L21 TaRu2Al, (110) surface, t_film = 4.3 Å by DFT (PBEsol) → mean distance to the nearest neighbour 2.516 Å, distance between the film's outermost nuclei 2.297 Å, shortest distance between two atoms 2.479 Å
ZrMoN2 [P-6m2], (11-20) surface, t_film = 9.0 Å by DFT (PBE) → mean distance to the nearest neighbour 2.117 Å, distance between the film's outermost nuclei 7.670 Å, shortest distance between two atoms 2.032 Å
TaNb2N3 [P-6m2], (11-20) surface, t_film = 4.4 Å by DFT (PBEsol) → mean distance to the nearest neighbour 2.090 Å, distance between the film's outermost nuclei 2.762 Å, shortest distance between two atoms 2.034 Å
SrS, thin film exposing the (001) face, thickness ≈ 9 Å, Ca substituted for the outermost Sr by DFT-LDA → mean distance to the nearest neighbour 2.826 Å, height between the outermost atoms 5.789 Å, distance from a replaced site to the nearest atom of the rest of the film 2.758 Å
TaC [F-43m], (110) surface, 5.0 Å film by DFT-LDA → mean distance to the nearest neighbour 2.020 Å, distance between the film's outermost nuclei 3.559 Å, shortest distance between two atoms 2.001 Å
SnSSe [P2/m], 2D form, 5-layer stack by PBE+D3(BJ) → mean distance to the nearest neighbour 2.637 Å, height between the outermost atoms 27.02 Å, mean spacing of the layers 5.942 Å
AlB2-type NbB2 [P6/mmm], (10-11) surface, 16.6 Å film by r2SCAN meta-GGA → mean distance to the nearest neighbour 1.978 Å, distance between the film's outermost nuclei 15.20 Å, shortest distance between two atoms 1.701 Å
NbSSe [R3m], 2D form, 3-layer stack by PBE+D3(BJ) → mean distance to the nearest neighbour 2.506 Å, height between the outermost atoms 15.36 Å, mean spacing of the layers 6.057 Å
InTe [P63/mmc], sheet, 3 layers by PBE+D3(BJ) → mean distance to the nearest neighbour 2.825 Å, height between the outermost atoms 23.15 Å, mean spacing of the layers 8.772 Å
YCo2Ge2 [I4/mmm], (100) surface, 7.8 Å film by DFT (PBEsol) → mean distance to the nearest neighbour 2.413 Å, distance between the film's outermost nuclei 6.302 Å, shortest distance between two atoms 2.266 Å
Al4GeO8 [C2/m], (001) surface, t_film = 15.1 Å by DFT (PBEsol) → mean distance to the nearest neighbour 1.797 Å, distance between the film's outermost nuclei 14.40 Å, shortest distance between two atoms 1.725 Å
Fe3Sn [P63/mmc], (0001) surface, t_film = 8.5 Å by DFT (PBEsol) → mean distance to the nearest neighbour 2.508 Å, distance between the film's outermost nuclei 6.983 Å, shortest distance between two atoms 2.446 Å